Computed values

- rhombohedral Ba3Au2 (R-3c, #167): DFT-r2SCAN real dielectric function ε1(633 nm) -8.1, optical dielectric constant (imaginary part, 633 nm) 6.8